| Crystal | Space group | System | Theory | Remark | Result |
|---|---|---|---|---|---|
| antipolar orthorhombic ZrO2 (space group Pbca) in which niobium substitutes for 6.25% of the cations and nitrogen for 3.12% of the anions | - | stress-free, one quasi-random Zr30Nb2O62N2 cell | r²SCAN+rVV10 | - | average volume per cation 33.51 Å3 |
| monoclinic ZrO2 | P21/c, No. 14 | Os_Zr center, charge -1, spin 1/2, about C1 symmetry, nucleus: Zr with 7 O at 2.06 to 2.26 Å, 3.19 Å from the atom with the most spin | r²SCAN on HSE06 geometries | not checked against measurements | CQ(⁹¹Zr) -19.8 MHz |
| monoclinic HfO2 | - | C_O-S_O complex, charge +1, spin 1/2, on the O site with 3 Hf at a mean 2.08 Å and the O site with 3 Hf at a mean 2.08 Å, about C1 symmetry, nucleus: Hf with 6 O at 2.04 to 2.23 Å and 1 C at 2.37 Å, 2.37 Å from the atom with the most spin | HSE06 | - | ∫(ρ↑ − ρ↓) dV over the atom's Voronoi cell 0.043 electrons; atomic s spin population ρs (PAW sphere) 0.002 electrons; atomic p spin population ρp (PAW sphere) 0.004 electrons; d-orbital spin population in the atom's PAW sphere 0.030 electrons |
| Si–O bond cleavage by aqueous F⁻ in the low-k organosilicate cluster model Si(CH3)(OH)2-OSiH3 | - | 4 further explicit waters, etchant at 1 mol/L, associative path | ωB97M-V/SMD//B3LYP-D4 | this method missed its lab check | activation free energy at 25 °C (largest rise from the reactants or any earlier minimum) 61.0 kJ mol⁻¹; base-10 logarithm of the per-bond Eyring rate in s⁻¹ at 25 °C and an etchant concentration of 1 mol L⁻¹ 2.1; Eyring log(k2/M⁻¹ s⁻¹) per bond at 25 °C and infinite dilution 2.1 |
| Pd2Si | P-62m, No. 189 | Mo solute, rich limits set by the pure elements or spontaneous vacancies, ignoring other compounds | optB86b-vdW on r²SCAN geometries | the same calculation in r2SCAN missed its lab check | equilibrium activation energy for diffusion by the Pd vacancy mechanism, relative to its most stable site (Pd-rich limit) 3.26 eV; Q (V_Pd mechanism, equilibrium, Si-rich, from the most stable site) 1.89 eV |
| amorphous Ga-Zn-O with Ga:Zn = 2:1 | - | O atom (neighbours Zn at 1.95 Å (which has 4 O), Ga at 2.02 Å (4 O), Zn at 2.05 Å (4 O), Zn at 2.12 Å (4 O); 3.97 Å from the defect) at an O vacancy (charge +2; the missing O was bonded to 3 Ga; nearest metals Ga at 2.5 Å, Ga at 3.3 Å, Zn at 3.3 Å, Zn at 3.4 Å and Ga at 3.5 Å) | r²SCAN with a full core hole | such values missed their lab check; a learned potential made the glass; includes a lasting rearrangement of the glass | shift in the O K-edge absorption threshold with respect to the same atom without the defect -0.25 eV; O K-edge NEXAFS centroid shift referenced to the same atom without the defect -0.31 eV |
| bixbyite In2O3 | - | Hf_In-F_i complex, charge +1, spin 1/2, on the In site with 6 O at a mean 2.19 Å, about C1 symmetry, nucleus: O with 1 Hf at 2.15 Å and 3 In at 2.19 to 2.22 Å, 2.58 Å from the atom with the most spin | r²SCAN on HSE06 geometries | a lower, rearranged state exists | ¹⁷O nuclear quadrupole coupling e²Qq/h -1.00 MHz; ∫(ρ↑ − ρ↓) dV over the atom's Voronoi cell 0.048 electrons |
| atomic F on the Si/Ti-terminated C54-TiSi2(131) surface | - | axes a < b < c, the most weakly bound atom of an adsorbed layer of 9.5 F atoms/nm² (7 per cell), with the others left on the surface, most stable site | rev-vdW-DF2 | metastable, as a structure with a displaced host atom lies lower | perpendicular height of fluorine measured from the outermost atoms of the clean surface 1.60 Å; minimum F–Si interatomic distance 1.64 Å; distance from F to its nearest F neighbor in the adlayer 2.56 Å; q_Bader(F) -0.82 e |
| Pca2_1 Hf0.5Zr0.5O2 (001) slab in vacuum (6 cation layers) | - | polar axis c, Hf and Zr in alternate planes, with 1 × (O replaced by 2 Cl) on each face per 26 Å² cell, faces named by its polarization as cut | LDA on r²SCAN+rVV10 geometries | not checked against measurements; the film left that phase as it relaxed, and what it became depends on the search; rough, as the bare film leaves this phase | total-energy change per oxygen atom of the bare film replaced by 2 Cl, with uptake of HCl and release of H2O (exothermic if negative) -1.229 eV |
| 4H-SiC (11-20), clean | - | Hf atom (bonded to 4 N, and to C of the surface) of intact adsorbed Hf(NMe2)4, coverage 0.93 per nm² | r²SCAN+rVV10 | partly dissociated, with a bond stretched by over 18% | length of the shortest hafnium–nitrogen bond 2.05 Å; longest Hf–N bond 2.43 Å; Hf–C bond length to the surface 2.18 Å; height relative to the topmost heavy atom of the surface before adsorption 1.9 Å |
| wurtzite GaN with Li on 2.08% of the cation sites and Ti on 4.17% of the cation sites | - | stress-free, one quasi-random Ga45Ti2LiN48 cell, lowest unconstrained path found for polarization reversal in 48 formula units | r2SCAN | not checked against measurements | energy barrier for polarization reversal 106.0 meV per formula unit |
| Si(001)/SiO2/ZrO2 stack | - | Si atom (bonded to 1 O at 1.65 Å and 3 Si at 2.38 to 2.49 Å; 1.3 Å from the defect's centre; 0.4 Å into the Si from the Si/SiO2 interface at the channel's upper face) at an O vacancy (charge 0; 0.1 Å into the amorphous SiO2 from the Si/SiO2 interface at the channel's upper face) in a stack | PBEsol ΔSCF on HSE06 geometries | atoms' shifts narrowly missed their lab check; one small model of the interface; the frozen core made Si's shifts 12% too large in test molecules | binding-energy shift of the Si 2p photoemission line from its mean position in the defect-free Si interior 1.07 eV; ΔE_init(Si 2p) relative to the mean binding energy inside the defect-free Si 0.80 eV; Si 2p XPS shift, screening part (ref. average peak position inside defect-free silicon) 0.27 eV |
| Mg3Pt | P63cm, No. 185 | r2SCAN structure | HSE06 + Boltzmann transport with a constant mean free path | the same calculation in r2SCAN missed its lab check; may not be converged | ordinary low-field Hall coefficient RH for B ∥ a at 295 K (negative for electrons) 0.835 ×10⁻¹⁰ m³/C; low-field ordinary RH (295 K, H ∥ c) -0.223 ×10⁻¹⁰ m³/C; direction-averaged initial slope dρ_H/dB of the ordinary Hall resistivity at 295 K (negative if electron-like) 0.482 ×10⁻¹⁰ m³/C |
| non-polar Pbcn phase of HfO2 with 6.25% of the cations replaced by Mg and 6.25% by W | - | stress-free, one quasi-random Hf28Mg2W2O64 cell | LDA | not checked against measurements | shortest pseudocubic lattice parameter 4.854 Å; intermediate axis length of the pseudocubic unit cell 5.133 Å; longest pseudocubic lattice parameter 5.635 Å |
| bare Ge(001)-2×1 surface | - | reaction SnCl2(g) → SnCl2* (addition to dangling bonds; the Sn atom bridges the two sites) at neighbouring atoms of two dimers in one row (bare Ge and bare Ge), 2.56 nm² cell | HSE06-D3(BJ)//r²SCAN+rVV10 | r2SCAN+rVV10 missed its lab check on barriers; a barrierless path may exist; a lower path may exist; the saddle may be that of another motion | Ea from the adsorbed state 0.54 eV; saddle-point energy relative to the separated reactants -1.71 eV |
| a-InGaZnO (In:Ga:Zn = 1:4:1) | - | O atom (bonded to 2 In and 1 Ga at 1.87 to 2.15 Å), defect-free, quenched sample 6 | r²SCAN with semicore states | such values missed their lab check; a learned potential made the glass | ¹⁷O QCC (C_Q) 5.88 MHz |